First-principles data

the gas-phase ion-pair formation e⁻ + MoOBr4 → MoOBr3⁺ + Br⁻ + e⁻ / ωB97M-V//ωB97X-D3(BJ) (remark: not checked against measurements) / reaction threshold energy from thermochemistry at 0 K 6.38 eV